Simulation summary

a mean-field microkinetic model on optB88-vdW//rev-vdW-DF2 (worse than guessing on published processes) predicts that thermal ALD of CoSi2 on Co/Si-terminated CoSi2(110) from CoCp(CO)2, then SiH2Cl2 (doses: 10 Pa for 2 s then 100 Pa for 10 s, with 5 s purges) (remark: this model missed its lab check; the precursor already loosens a ligand as it lands; the model has no sink for the precursor's carbon, so any that stays limits growth; some by-products' volatility is assumed; saturation is unsure, as dense layers rebuild the surface; self-limited growth, with solid C favoured; the cycles swing, perhaps falsely, and their mean is taken) has a net Co deposition per ALD cycle at 400 °C of 0.21 atoms/nm² and a net Si deposition per ALD cycle at 400 °C of 0.42 atoms/nm². a mean-field microkinetic model on r2SCAN+rVV10//rev-vdW-DF2 (worse than guessing on published processes) gives thermal ALD of CoSi on Co/Si-terminated CoSi(100) from CoCp2, then SiH2I2 (doses: 10 Pa for 2 s then 100 Pa for 10 s, with 5 s purges) (remark: this model missed its lab check; growth from the precursor alone may be false; the model has no sink for the precursor's carbon, so any that stays limits growth; some by-products' volatility is assumed; the slab's lower magnetic state isn't used; no growth of CoSi, with solid SiC favoured; that may be false, as this functional puts deposition too far uphill) a net Co deposition per ALD cycle at 400 °C of 0.11 atoms/nm² and a net Si deposition per ALD cycle at 400 °C of 0.21 atoms/nm². a mean-field microkinetic model on rev-vdW-DF2 (worse than guessing on published processes) predicts that the thermal Cp2Co + H2O2 ALD process for Co on the Co(0001) surface (doses: 10 Pa for 2 s then 100 Pa for 10 s, with 5 s purges) (remark: this model missed its lab check; may miss an oxide, with no Hubbard U; the model has no sink for the precursor's carbon, so any that stays limits growth; no growth of Co, with solid C favoured; that may be false, as this functional puts deposition too far uphill) has a net Co deposition per ALD cycle at 100 °C of 0.00 atoms/nm² and a net Co deposition per ALD cycle at 200 °C of 0.012 atoms/nm².